GGA-PBEsol predicts that Sn substituting for Al in Co3Al3Si4 in Im-3m (1 in 12) has a density of electronic states g(E) within roughly 0.4 eV on either side of the Fermi level of 0.293 states/eV per atom.
SCAN+rVV10 gives Hf2Sc7 in #162 a density of electronic states g(E) within roughly 0.4 eV on either side of the Fermi level of 1.514 states/eV per atom.
vdW-DF3-opt1 gives a neutral Ti-on-Zr antisite (site 2 of 2) in ZrTiN2 in P-3m1 (48-atom cell) a density of electronic states g(E) within roughly 0.4 eV on either side of the Fermi level of 0.392 states/eV per atom.
r2SCAN+rVV10 predicts that a neutral In vacancy defect (Vac_In) (site 2 of 4) in In3Se2S2 in #160 (28-atom supercell) has a density of electronic states g(E) within roughly 0.4 eV on either side of the Fermi level of 0.151 states/eV per atom.
GGA-PBEsol gives Cu3Si2 in R-3m a density of electronic states g(E) within roughly 0.4 eV on either side of the Fermi level of 0.285 states/eV per atom.
r2SCAN meta-GGA predicts that Pd-site Ag (Ag_Pd) (site 2 of 2) in NiPd4Co3 in #187 (6.25% Ag doping) has a density of electronic states g(E) within roughly 0.4 eV on either side of the Fermi level of 0.967 states/eV per atom, a spin polarization near the Fermi level of -67.73 %, a total magnetic moment per cell of 31.22 Bohr magnetons and a maximum local spin moment of 2.196 Bohr magnetons.
r2SCAN+SOC gives SnAl3Nb12 in #47 a density of electronic states g(E) within roughly 0.4 eV on either side of the Fermi level of 1.109 states/eV per atom.
HSE06 hybrid DFT gives Ru7Hf4Si6 in #229 a density of electronic states g(E) within roughly 0.4 eV on either side of the Fermi level of 0.234 states/eV per atom.
r2SCAN meta-GGA predicts that MoHf2Ti2C5 in #166 has a density of electronic states g(E) within roughly 0.4 eV on either side of the Fermi level of 0.224 states/eV per atom.
HSE06 hybrid DFT gives a neutral Ga-on-La antisite in LaCoGa6 in P4/mmm (32-atom cell) a density of electronic states g(E) within roughly 0.4 eV on either side of the Fermi level of 0.317 states/eV per atom.
r2SCAN+D3(BJ)-ATM gives a neutral Se vacancy (site 3 of 3) in Cd4SnSe5 in C2/m (30-atom cell) a density of electronic states g(E) within roughly 0.4 eV on either side of the Fermi level of 0.160 states/eV per atom.
HISS predicts that Ni3Pt4CoSi8 in #6 has a density of electronic states g(E) within roughly 0.4 eV on either side of the Fermi level of 0.173 states/eV per atom.